With r2SCAN, we obtain for Zr3TaMn8 (Cm) a C46 of -5.5 GPa.
Calculations on Mn2Ta9S6 (P-62m) with r2SCAN yield a Bader volume averaged over Mn sites of 14.9 Å3, a Bader volume averaged over Ta sites of 15.0 Å3 and a Bader volume averaged over S sites of 22.1 Å3.
With r2SCAN, we obtain for YMgFe (Cmcm) a ⟨μ_spin(Fe)⟩ including induced moments of 1.85 μ_B.
With r2SCAN, we obtain for La2US5 (Pnma) a C11 of 102 GPa, a C12 of 55.8 GPa, a C13 of 38.8 GPa, a C22 of 147 GPa, a C23 of 52.7 GPa and a C33 of 120 GPa.
Calculations on Na3LiZr2S6 (C2/m) with r2SCAN shifted to the HSE06 gap yield a theoretical offset of the absorption onset above the band gap of 0.55 eV, a photon energy at which the direct absorption coefficient reaches 10 μm⁻¹ of 3.21 eV, a direct absorption coefficient at 589 nm of 0.00 per μm and a η_max of an ideal 0.5 μm thick solar cell (direct transitions only) of 3.3 %.
With r2SCAN+rVV10, we obtain for RhTe6I3 (R-3c) a C11 of 28.5 GPa, a C12 of 9.7 GPa, a C13 of 13.0 GPa, a C33 of 60.1 GPa, a C44 of 11.4 GPa and a C14 of 6.9 GPa.
With r2SCAN, we obtain for Hf7Co2Bi2 (Imm2) a σ_abs/V for a small spherical nanoparticle in water at λ = 400–700 nm of 13 μm²/μm³ and a σ_abs/V for a small spherical nanoparticle in water at λ = 700–1350 nm of 5.4 μm²/μm³.
With r2SCAN, we obtain for LaNiZn3 (Cmcm) an unscreened Drude plasma frequency ħω_p of 4.32 eV, an unscreened plasma energy (minimum over polarisation directions) of 3.59 eV, an energy of the lowest plasmon mode of 12.78 eV, a plasmonic figure of merit −ε′/ε″ at 633 nm of 0.35, a solar absorptance at zero transmittance of 34 % and a daylight transmittance of a 10 nm film of 24 %.
With r2SCAN+rVV10, we obtain for RbPa2S5 (Immm) a theoretical Eg^SOC of 0.00 eV.
With r2SCAN, we obtain for V4Ga2CN (P-3m1) a G of 125 GPa, a Young's modulus E of 309 GPa, a Poisson's ratio σ of 0.23, a density of 6.59 g/cm³, a bulk modulus (K) of 191 GPa and an A^U of 0.31.
With r2SCAN+rVV10, we obtain for Ce2Th2Te7 (Cm) a spin polarization at the Fermi level of 10 %.
With r2SCAN, we obtain for La2TiPt4Ge3 (P-4m2) a d(log moment)/d(log volume) of 14.8 and a bulk modulus (K) of 134 GPa.
Calculations on Y2Rh5InB2 (P4/mbm) with r2SCAN yield a mean atomic volume of 14.8 Å³/atom.
With r2SCAN+rVV10, we obtain for Rb3UTe4 (P2/c) a minimum uranium–tellurium bond distance d_min of 2.94 Å and a minimum rubidium–tellurium bond distance d_min of 3.50 Å.
With r2SCAN, we obtain for Ba3SrRh2O9 (P-3m1) a mean atomic volume of 14.6 Å³/atom.
Calculations on Ti5VS10 (P-1) with r2SCAN yield a magnetic moment of 0.00 μB per atom.
With r2SCAN, we obtain for CaYGa3O7 (Cmm2) a heat of formation of -2.65 eV per atom.
With r2SCAN+U, we obtain for ZnNiAlO4 (C2/c) a C44 of 115 GPa, a C55 of 115 GPa, a C66 of 126 GPa, a C15 of -1.8 GPa, a C25 of 14.7 GPa and a C35 of -2.0 GPa.
Calculations on V12CoGe3 (Pmmm) with r2SCAN yield a Bader volume averaged over V sites of 11.5 Å3, a Bader volume averaged over Co sites of 16.0 Å3 and a Bader volume averaged over Ge sites of 18.1 Å3.
Calculations on Sr2Au3Zn2 (Cmcm) with r2SCAN yield a K0 of 63 GPa.
Calculations on SrBi(BF4)F6 (P21/c) with r2SCAN yield a rate of change of the band gap with pressure of 23.9 meV/GPa, a theoretical V(dE_g/dV) of -0.61 eV, a theoretical rate of change of the minimum vertical gap with the natural logarithm of volume of -0.65 eV and a bulk modulus (K) of 25.5 GPa.
Calculations on K3CeHo2S6 (C2/m) with HSE06 (remark: 4f levels left out) yield a theoretical electronic band gap of 2.94 eV.
With HSE06, we obtain for K2InTiI6 (P1) a theoretical smallest valence-to-conduction band separation at the same k-point of 1.82 eV and a theoretical Eg^SOC of 1.71 eV.
Calculations on K3La2PuS6 (C2/m) with r2SCAN+rVV10 yield a minimum plutonium–sulfur bond distance d_min of 2.83 Å, a minimum lanthanum–sulfur bond distance d_min of 2.90 Å and a minimum potassium–sulfur bond distance d_min of 3.20 Å.